Simulation summary

Ni3SeO6 (space group R3)
functional: PET-OMat-S (machine-learned potential)
remark: not the ground state
volume: 10.1 Å³/atom

magnesium zinc oxide (MgZn<sub>5</sub>O<sub>6</sub>) (space group P-4m2)
functional: PET-OMAD-S (machine-learned potential)
volume: 11.8 Å³/atom